First-principles data

Calculations on MoPtNi2 in I4/mmm with mBEEF (remark: doubtful: it includes the strain energy of another functional's geometry) yield a formation energy of -0.1 eV/atom.